Computed values

Formula & Case & Theory & Remark & Result \\
\hline
the aqueous oxidation of the Si-H bond of SiH(SiH3)2-H (a cluster model of silicon) by H2O2 & 1 further explicit water, etchant at 1 mol/L, an alternative to the lowest path found, one-step oxidation & PBE0-D3(BJ)/SMD//B3LYP-D4 & this method missed its lab check & Gibbs free energy barrier at 25 °C (largest rise from the reactants or any preceding minimum) 147.8 kJ/mol \\
reaction Si(OH)3-OSn(OH)3 + H2O assisted by H3PO4 (aqueous Si–O cleavage, Sn silicate cluster model) & 3 additional explicit H₂O, etchant at 1 mol L⁻¹, associative reaction path & ωB97M-V/C-PCM//B3LYP-D4 & this method missed its lab check; the metal has fewer neighbors than in many solids, so may react far more easily than its film; the metal may hold too few waters; forms with a further bridge, which can be much lower, were left out & Gibbs free energy barrier at 25 °C (largest rise from the reactants or any preceding minimum) 77.3 kJ/mol; log₁₀(k_TST/s⁻¹) per bond (25 °C, [etchant] = 1 M) -0.8 \\
aqueous SiF3-OSiF3 + H3PO4 reaction (Si–O cleavage, SiO2 cluster model) & 3 extra explicit H2O, [etchant] = 1 M, associative alternative to the lowest pathway found & PBE0-D3(BJ)/SMD//B3LYP-D4 & this method missed its lab check & Gibbs free energy barrier at 25 °C (largest rise from the reactants or any preceding minimum) 44.4 kJ/mol \\
aqueous peracetic acid–HF oxidation of the Si–Si bond of Si(SiH3)3–SiH3 as a molecular model of silicon & +3 explicit H2O, [etchant] = 1 mol/L, preassociated, alternative to the lowest path, single-step oxidation & LC-ωPBE-D3(BJ)/SMD//B3LYP-D4 & this method missed its lab check; a structure keeps a stray imaginary mode & Gibbs free energy barrier at 25 °C (largest rise from the reactants or any preceding minimum) 133.3 kJ/mol \\
aqueous Si-O scission with the H3PO4/H3O⁺ pair as the etchant (Si(OH)2F-OSiH3 cluster for SiO2) & 3 extra explicit H2O, [preassociated etchant] = 1 M, associative mechanism & PBE0-D3(BJ)/SMD//B3LYP-D4 & this method missed its lab check & Gibbs free energy barrier at 25 °C (largest rise from the reactants or any preceding minimum) 68.6 kJ/mol; log10 of the Eyring rate constant per bond (s⁻¹) at 25 °C and 1 M preassociated etchant 0.8 \\
HF/H3O⁺ etching of the Si-H bond of the SiH2(GeH3)-H cluster (model for SiGe) in water & explicit solvation by 3 extra waters, 1 molar etchant in preassociated form, direct channel, not via an adduct & ωB97M-V/SMD//B3LYP-D4 & this method missed its lab check & Gibbs free energy barrier at 25 °C (largest rise from the reactants or any preceding minimum) 97.9 kJ/mol; log10 of the Eyring rate constant per bond (s⁻¹) at 25 °C and 1 M preassociated etchant -4.4 \\
aqueous oxidation of the Si-Ge bond of SiH2-Ge on an edge of a ten-atom cage cut from silicon and capped with H, as on a (100) face, with Si elsewhere (a cluster model of SiGe) by H2O2 & extra explicit H2O: 3, etchant: 1 mol/L, reaction type: multistep oxidation & r²SCAN-D4/SMD//B3LYP-D4 & this method missed its lab check; ωB97M-V's barriers for Ge and SiGe are far above those from measured etch rates & Gibbs free energy barrier at 25 °C (largest rise from the reactants or any preceding minimum) 84.0 kJ/mol; log₁₀(k_TST/s⁻¹) per bond (25 °C, [etchant] = 1 M) -1.9 \\
aqueous-phase reaction of H2O with SiH2(SiH3)-SiH3 (Si cluster model) that breaks the Si-Si bond & direct path (no adduct), 1 extra explicit water, pure water & r²SCAN-D4/SMD//B3LYP-D4 & this method missed its lab check & Gibbs free energy barrier at 25 °C (largest rise from the reactants or any preceding minimum) 154.2 kJ/mol; log10 of the Eyring rate constant per bond (s⁻¹) in pure water at 25 °C -14.2 \\
the aqueous cleavage of the Sn-O bond of SnF3-OSi(OH)3 (a cluster model of a silicate of Sn) by F⁻ & 3 further explicit waters, etchant at 1 mol/L, a path on which the metal first binds the new group & LC-ωPBE-D3(BJ)/SMD//B3LYP-D4 & this method missed its lab check; rough, as its top isn't a saddle; the metal has fewer neighbors than in many solids, so may react far more easily than its film; the metal may hold too few waters; ωB97M-V's barriers on metals are below measured ones; forms with a further bridge, which can be much lower, were left out & Gibbs free energy barrier at 25 °C (largest rise from the reactants or any preceding minimum) 70.3 kJ/mol; log₁₀(k_TST/s⁻¹) per bond (25 °C, [etchant] = 1 M) 0.5 \\
the aqueous cleavage of the Sn-O bond of Sn(OH)3-OSn(OH)3 (a cluster model of SnO2) by OH⁻ & 3 further explicit waters, etchant at 1 mol/L, hydrolysis & ωB97M-V/SMD//B3LYP-D4 & this method missed its lab check; the metal has fewer neighbors than in many solids, so may react far more easily than its film; the metal may hold too few waters; ωB97M-V's barriers on metals are below measured ones; forms with a further bridge, which can be much lower, were left out & Gibbs free energy barrier at 25 °C (largest rise from the reactants or any preceding minimum) 45.2 kJ/mol \\
the aqueous cleavage of the Hf-N bond of Hf(NH2)3-NHHf(NH2)3 (a cluster model of a nitrogen-rich nitride of Hf) by F⁻ & 3 further explicit waters, etchant at 1 mol/L, a path on which the metal first binds the new group & PBE0-D3(BJ)/SMD//B3LYP-D4 & this method missed its lab check; another path, with a much lower barrier, may be taken instead; the metal has fewer neighbors than in many solids, so may react far more easily than its film; the metal may hold too few waters; ωB97M-V's barriers on metals are below measured ones; forms with a further bridge, which can be much lower, were left out & Gibbs free energy barrier at 25 °C (largest rise from the reactants or any preceding minimum) 50.0 kJ/mol; log₁₀(k_TST/s⁻¹) per bond (25 °C, [etchant] = 1 M) 4.0 \\
reaction of Si(OSiH3)(SiH3)2-H with water, assisted by H3PO4, in aqueous solution that breaks the Si-H bond (a cluster representing silicon's native oxide) & 3 extra explicit H2O, [etchant] = 1 M, associative alternative to the lowest pathway found & ωB97M-V/SMD//B3LYP-D4 & this method missed its lab check & Gibbs free energy barrier at 25 °C (largest rise from the reactants or any preceding minimum) 107.5 kJ/mol \\
aqueous cleavage of the Si-Si bond of SiH(OH)-SiH2 in the ring SiH(OH)(SiH2)5 (a cluster model of amorphous silicon) by HF & 3 additional explicit H₂O, etchant at 1 mol L⁻¹, associative reaction path & LC-ωPBE-D3(BJ)/SMD//B3LYP-D4 & this method missed its lab check & Gibbs free energy barrier at 25 °C (largest rise from the reactants or any preceding minimum) 98.7 kJ/mol; log₁₀(k_TST/s⁻¹) per bond (25 °C, [etchant] = 1 M) -4.5 \\
the aqueous cleavage of the Si-N bond of Si(NH2)3-NH2 (a cluster model of silicon nitride) by HF2⁻ & 4 further explicit waters, etchant at 1 mol/L, an alternative to the lowest path found, associative path & ωB97M-V/SMD//B3LYP-D4 & this method missed its lab check; ωB97M-V's Si-N barriers are far below those from measured etch rates & Gibbs free energy barrier at 25 °C (largest rise from the reactants or any preceding minimum) 32.1 kJ/mol \\
the aqueous cleavage of the Si-Si bond of Si(SiH3)3-SiH3 (a cluster model of silicon) by NH2O⁻ & 3 further explicit waters, etchant at 1 mol/L, associative path & PBE0-D3(BJ)/SMD//B3LYP-D4 & this method missed its lab check & Gibbs free energy barrier at 25 °C (largest rise from the reactants or any preceding minimum) 99.2 kJ/mol; log₁₀(k_TST/s⁻¹) per bond (25 °C, [etchant] = 1 M) -4.6 \\
aqueous oxidation of the Si-H bond of Si-H at a corner of a ten-atom cage cut from silicon and capped with H, as on a (111) face (a cluster model of silicon) by ClO⁻ & extra explicit H2O: 3, etchant: 1 mol/L, reaction type: multistep oxidation & ωB97M-V/C-PCM//B3LYP-D4 & this method missed its lab check; only the oxidant's O transfer was searched, and its Cl transfer may be much faster & Gibbs free energy barrier at 25 °C (largest rise from the reactants or any preceding minimum) 93.2 kJ/mol; log₁₀(k_TST/s⁻¹) per bond (25 °C, [etchant] = 1 M) -3.5 \\
aqueous oxidation of the Si-Si bond of SiH(OSiH3)(SiH3)-SiH3 (a cluster model of silicon's native oxide) by H2SO5 & +3 explicit H2O, [etchant] = 1 mol/L, preassociated, alternative to the lowest path, single-step oxidation & ωB97M-V/C-PCM//B3LYP-D4 & this method missed its lab check & Gibbs free energy barrier at 25 °C (largest rise from the reactants or any preceding minimum) 127.9 kJ/mol \\
the aqueous oxidation of the Si-Si bond of SiH2-SiH2 in the ring SiH2(SiH2)4 (a cluster model of amorphous silicon) by H2O2 & 3 further explicit waters, etchant at 1 mol/L, an alternative to the lowest path found, one-step oxidation & LC-ωPBE-D3(BJ)/SMD//B3LYP-D4 & this method missed its lab check & Gibbs free energy barrier at 25 °C (largest rise from the reactants or any preceding minimum) 159.3 kJ/mol \\
aqueous cleavage of the Si-Si bond of SiF2-Si on an edge of a ten-atom silicon cage capped with H, as on a (100) face (a cluster model of silicon), by HF2⁻ with NH4⁺ & 3 additional explicit water molecules, 1 M preassociated etchant, alternative associative pathway, not the lowest path found & PBE0-D3(BJ)/SMD//B3LYP-D4 & this method missed its lab check; rough, as a constrained structure stands in for a saddle & Gibbs free energy barrier at 25 °C (largest rise from the reactants or any preceding minimum) 57.2 kJ/mol \\
Si(NH2)2(OH)-NH2 + NH4⁺/HF2⁻ reaction in water (Si–N cleavage, silicon nitride cluster model) & 3 extra explicit H2O, [preassociated etchant] = 1 M, associative mechanism & ωB97M-V/C-PCM//B3LYP-D4 & this method missed its lab check; ωB97M-V's Si-N barriers are far below those from measured etch rates & Gibbs energy of activation at 25 °C taken as the largest increase from the reactants or any preceding minimum on or off the reaction path 26.9 kJ/mol; log10 of the Eyring rate constant per bond (s⁻¹) at 25 °C and 1 M preassociated etchant 8.1 \\
wet-etch step in which aqueous H2O2 breaks the Ti-O bond of the TiO2 cluster model Ti(OH)F2-OTi(OH)3 while keeping its own O-O bond & 3 extra explicit H2O, [etchant] = 1 M, incoming ligand coordinates to the metal first & PBE0-D3(BJ)/SMD//B3LYP-D4 & this method missed its lab check; the metal has fewer neighbors than in many solids, so may react far more easily than its film; the metal may hold too few waters; ωB97M-V's barriers on metals are below measured ones; forms with a further bridge, which can be much lower, were left out & Gibbs free energy barrier at 25 °C (largest rise from the reactants or any preceding minimum) 44.6 kJ/mol; log₁₀(k_TST/s⁻¹) per bond (25 °C, [etchant] = 1 M) 5.0 \\
the aqueous cleavage of the Si-Cl bond of Si(SiH3)3-Cl (a cluster model of silicon after a halogen's etch) by HF2⁻ & no further explicit waters, etchant at 1 mol/L, associative path & LC-ωPBE-D3(BJ)/SMD//B3LYP-D4 & this method missed its lab check; rough, as its top isn't a saddle; with so few waters the barrier may be far off & Gibbs free energy barrier at 25 °C (largest rise from the reactants or any preceding minimum) 30.6 kJ/mol; log₁₀(k_TST/s⁻¹) per bond (25 °C, [etchant] = 1 M) 7.4 \\
the aqueous cleavage of the Si-Si bond of SiH2(SiH3)-SiH3 (a cluster model of silicon) by F⁻ & 2 further explicit waters, etchant at 1 mol/L, associative path & ωB97M-V/SMD//B3LYP-D4 & this method missed its lab check; rough, as its top isn't a saddle & Gibbs free energy barrier at 25 °C (largest rise from the reactants or any preceding minimum) 80.7 kJ/mol; log₁₀(k_TST/s⁻¹) per bond (25 °C, [etchant] = 1 M) -1.3; log_10 of the second-order transition-state theory rate constant per bond in M⁻¹ s⁻¹ (25 °C, dilute limit) -1.3 \\
aqueous Si(OH)2F-OSi(OH)3 + H3PO4 reaction (Si–O cleavage, SiO2 cluster model) & 1 additional explicit water molecule(s), etchant 1 mol/L, associative pathway & r²SCAN-D4/SMD//B3LYP-D4 & this method missed its lab check & Gibbs free energy barrier at 25 °C (largest rise from the reactants or any preceding minimum) 57.2 kJ/mol; log₁₀(k_TST/s⁻¹) per bond (25 °C, [etchant] = 1 M) 2.8 \\